Computed values

[HSE06 with spin-orbit coupling where it matters, over all directions] orthorhombic O3PdSr2 (Immm): mean electron effective mass = 0.50 electron masses
[DFT-r2SCAN] orthorhombic B4MoTi (Immm): reflectance at 58.4 nm by TDDFT = 36.3 %, reflectance at 30.4 nm by TDDFT = 1.56 %, depth of absorption at 58.4 nm by TDDFT = 7.2 nm, depth of absorption at 30.4 nm by TDDFT = 10.4 nm
[DFT-r2SCAN] orthorhombic La2O7Si2 (Pnma): net magnetic moment = 0.00 μB per atom
[Boltzmann equation in r2SCAN, with Au's mass set to 108] AgZnAuSiTe4 (I-4), temperature: 300, mass of: Au, mass: 108.0: mean width of the phonons, as a share of their frequency, at 300 K by the Boltzmann equation in r2SCAN, with one element's mass changed = 8.93 %